At the r²SCAN level, the (310) tetragonal Sc<sub>4</sub>AgAlSi<sub>4</sub> surface in P4/m shows a work function of 3.92 eV.
At the HSE06 level, rhombohedral CdAlSbTe in R3m shows a calculated minimum direct band gap of 1.70 eV, a calculated fundamental gap including spin–orbit effects of 1.45 eV, a crystal density of 5.05 g/cm3 and a decomposition energy ΔE<sub>d</sub> (compound minus competing phases) of 21 meV/atom.
At the r²SCAN level, the (001) orthorhombic Hf<sub>2</sub>Pd<sub>2</sub>Au surface in Cmcm (remark: perhaps lowered by a distortion) shows a surface energy γ of 1.64 J/m2.
According to r2SCAN+U, Sr7Cu16ZnO24 in C2 has a total magnetic moment per atom of 0.00 Bohr magnetons per atom.